Computed values

r2SCAN meta-GGA run on orthorhombic Pt2NiCu5 (#55), neutral Cu antisite on the Pt site, 32-site supercell, all Δμ = 0 relative to the elemental phases finished: E_f = 0.6 eV
TM run on pyrite-type palladium pernitride, neutral Li interstitial, palladium-rich, 48 atoms/cell (remark: doubtful: it includes the strain energy of another functional's geometry) finished: E_f = 0.0 eV
DFT (PBEsol) run on monoclinic ZrFe4Al8 (#12), neutral Fe antisite on the Al site (14-fold site), 26-site supercell, all Δμ = 0 relative to the elemental phases (remark: doubtful: it relaxed to a cell whose proportions differ from the given one's by over 8%) finished: E_f = 0.9 eV
optB88-vdW run on tetragonal Ba2MgPd4Sb3 (#115), neutral B interstitial, 30-site supercell, all Δμ = 0 relative to the elemental phases (remark: doubtful: it includes the strain energy of another functional's geometry) finished: E_f = 2.5 eV